Calculated properties

formula	case	method	combined contribution of all hafnium atoms to the net spin magnetisation [electrons]	combined contribution of all nitrogen atoms to the net spin magnetisation [electrons]	combined contribution of all oxygen atoms to the net spin magnetisation [electrons]	combined contribution of all silicon atoms to the net spin magnetisation [electrons]
monoclinic hafnium oxide	N–Si complex (N_{O}–Si_{Hf}), defect charge +2, S = 1/2, O position (3 × Hf, d_avg = 2.08 Å), ~C1 point symmetry	HSE06	0.00	0.74	0.26	0.00